Crystal, Symmetry, Theory, Formation energy [eV/atom]
MoGeAs, "P3_212, No. 153", PBEsol, 0.00